Computed values

Formula  Space group  Theory  Remark  Alloy formation enthalpy from the I4/mmm parent compounds NbNi2 and VNi2 [meV per atom]
NbVNi4  Cmmm  RPA@r2SCAN  doubtful: the cell and its end members may not have kept one structure  0.178
Nb3VNi8  Immm  rVV10  doubtful: it includes the strain energy of another functional's geometry  10.46